{"formula": "α-cristobalite SiO2(101) surface with 4.9 Si-CH3 groups per nm²", "case": "O atom (in N2O; bonded to N, and to Si of the surface) of reacted N2O (turned into CH3N2O (with CH3 from the slab, on Si)), adsorbate coverage of 0.61 per nm²", "xc": "HSE06 ΔSCF on r2SCAN+rVV10 geometries", "remark": "its lab check passed, but had no case like this; other products may be lower", "O 1s BE (vs. E_vac of the adsorbate-free surface, one-point calibration to experiment) [eV]": 536.94, "ΔE_B(O 1s) relative to the substrate line [eV]": 0.19}
{"formula": "hydroxylated monoclinic HfO2(-111), with 2.3 terminal OH and 2.3 bridging OH per nm²", "case": "surface O atom (bonded to H and 2 Hf; 0.3 Å below the adsorbate-free surface's top heavy atom) beside the adsorbed product of the step O-H* + Ru(EtCp)2 → O-Ru(EtCp)* + EtCpH, coverage 0.76 per nm²", "xc": "PBEsol ΔSCF on r2SCAN+rVV10 geometries", "remark": "its lab check passed, but had no case like this; the product may have lower forms", "O 1s BE (vs. E_vac of the adsorbate-free surface, one-point calibration to experiment) [eV]": 536.33, "ΔE_B(O 1s) relative to the substrate line [eV]": 0.99}
{"formula": "surface-hydroxylated (0001) α-Al2O3 (areal density of bridging OH = 15.3 nm⁻²)", "case": "O atom (in Cl3HMoO; bonded to H and Mo; accepting an H bond from O) of the adsorbed product of the step O-MoCl4* + H2O → O-MoCl3(OH)* + HCl (earlier: MoCl5 binds at O-H and loses Cl as HCl), adsorbate coverage of 0.73 per nm²", "xc": "HSE06 ΔSCF on r2SCAN+rVV10 geometries", "remark": "its lab check passed, but had no case like this; the product may have lower forms", "O 1s BE (vs. E_vac of the adsorbate-free surface, one-point calibration to experiment) [eV]": 535.68, "ΔE_B(O 1s) relative to the substrate line [eV]": 1.52}